According to PBEsol, Cu2AuSn [Pmmn] has a volume of 15 Å3/atom. At the r²SCAN+rVV10 level, LaAl(BO3)2 [C2/c] shows a calculated density of 4.05 g/cm^3 and a cohesive energy of the solid of 6.93 eV per atom. According to HSE06, ScRhW3O12 [R-3] has a calculated Eg of 3.9 eV. At the r²SCAN+U level, Y2NiSiO6 [P2_1/c] (remark: the magnetic order is undecided) shows a highest magnetic moment on any atom of 1.67 Bohr magnetons, a saturation magnetization of 0.00 T and an energy of the lowest non-ferromagnetic order relative to the ferromagnetic state of 0.0 meV per magnetic atom. According to r2SCAN, Gd2GeO5 [P2_1/c] has a shear modulus μ of 48 GPa and an E of 126 GPa. At the r2SCAN level, the (210) surface of FeO2 [P42/mnm] shows a specific surface energy of 0.6 J m⁻². At the derived from DFT (r²SCAN) level, Ba6In4NOClF24 [Pm] (start: r²SCAN) shows a band gap of the r2SCAN starting point for G0W0 of 1.03 eV. According to HSE06, KP3I4 [P21/c] has a calculated Eg of 2.5 eV.